DFT results

non-crystalline SiO2 carrying 4.1 fluorine atoms per nm² of surface, surface Si atom (bonded to 3 O, and to Cl of the adsorbate; 3.4 Å below the adsorbate-free surface's top heavy atom) beside reacted BCl3 (split into BCl2 (on O) and Cl (on Si)), adsorption density 0.69 nm⁻²
functional: r2SCAN on r2SCAN+rVV10 geometries
remark: one small patch, and a learned potential made the glass; the surface is metastable, as it has a lower form; other products may be lower
Bader charge of Si (ground state): 3.16 e
Bader charge of Si (with the core hole, counting its charge): 3.22 e